First-principles data

Zr2P3I3 (Pm) by PBE+D3(BJ) → mean density of states in a window of roughly ±0.2 eV centred on EF 0.215 states/eV per atom
ordered WS0.5Se1.5 (P3m1) by PBE+D3(BJ) → ΔHf -0.65 eV atom⁻¹
TiTaAl2 (Amm2), +2% biaxial (010) strain at constant perpendicular cell length by DFT-PBEsol → mean density of states in a window of roughly ±0.4 eV centred on EF 0.679 states/eV per atom, E_strain 12.90 meV per atom, mean in-plane stress σ∥ (positive = tensile) 6.360 GPa
TiMoCoAl5 (P4/mmm), [100] axis strained by +1.5%, remaining dimensions unchanged by DFT-r2SCAN → mean density of states in a window of roughly ±0.2 eV centred on EF 0.630 states/eV per atom
SnPbZr2O6 (Pmm2), uniaxial strain ε = -0.75% along [010] by DFT-PBE → V/N 14.9 Å3/atom
Ru3Pt (Immm) by DFT-PBEsol → mean density of states in a window of roughly ±0.2 eV centred on EF 1.416 states/eV per atom, average band velocity magnitude at EF 3.283 10⁵ m/s
KLaSn2O6 (P4/mmm) by HSE06@PBE → calculated E_gap 3.17 eV
CdAl2 (P-3m1) by DFT (LDA) → mean density of states in a window of roughly ±0.2 eV centred on EF 0.339 states/eV per atom, average band velocity magnitude at EF 12.26 10⁵ m/s, G_Hill 15.30 GPa, VRH Young's modulus 43.05 GPa, C11 112.7 GPa, C12 66.80 GPa
wurtzite MgSe (P63mc), +1.5% isotropic strain within the (11-20) plane by PBEsol+D3(BJ) → calculated min. direct gap 2.573 eV; vs experimental value: unstrained MgSe (zinc blende, F-43m): band gap = 4.05 eV (300 K)
Cu2MnSnO4 (I-42m) by DFT-r2SCAN → magnetic moment per atom 0.59 μB per atom
TiMoN2 (P-3m1), P-3m1 chemical order, 62% hetero-pairs by DFT-PBEsol → mean density of states in a window of roughly ±0.4 eV centred on EF 0.377 states/eV per atom, ΔE vs. Cc order -3.243 meV per atom
Sn4Ge9Pb3 (P3m1) by DFT-PBEsol → calculated E_gap 0.00 eV
AgNiP2O7 (Cc) by PBE+U → maximum site-projected spin moment 1.800 μ_B
Sn5S2Se2Te (Imm2), +1.5% biaxial strain in the (010) plane by DFT-PBEsol → maximum distance from Sn to its first-shell neighbors 3.227 Å, strain component in the direction normal to (010) -0.191 %
ZnGeN2 (P3m1) by DFT-PBEsol → ΔHf -0.11 eV atom⁻¹
BiTlS3 (R3c), at 0.5 gigapascals by DFT-PBE → calculated min. direct gap 0.859 eV
Pt2Pd2GeSi3 (Pm), +1% isotropic strain within the (001) plane by DFT-PBEsol → mean density of states in a window of roughly ±0.2 eV centred on EF 0.238 states/eV per atom, E_strain 2.162 meV per atom, mean in-plane stress σ∥ (positive = tensile) 2.338 GPa
HfSn3O8 (P-42m) by SevenNet-l3i5 (machine-learned potential) → V/N 11.8 Å3/atom
Ni2AgSn (Fm-3m), cell parameters taken from Ni2MnSn by DFT-PBE → mean distance to the closest neighbouring atom 2.624 Å, mean Ag-site bond distance (CN = 8) 2.624 Å
Si7C (P-43m), +5.4% shear deformation between [110] and [001] by DFT-PBE → mean density of states in a window of roughly ±0.2 eV centred on EF 0.073 states/eV per atom
ordered Ta0.25Nb0.75O2 (Cmmm), +2% biaxial (001) strain at constant perpendicular cell length by DFT-PBE → calculated E_gap 0.00 eV
Ag2CuPb (Pmn21) by PET-OMAD-S (machine-learned potential) → bulk modulus B0 75 GPa
Mg2SnSiN4 (I-4), -2% isotropic strain within the (001) plane by DFT-PBEsol → strain component in the direction normal to (001) 2.700 %
PtZnSn2 (P-3m1) by SevenNet-0 (machine-learned potential) → ΔHf -0.41 eV atom⁻¹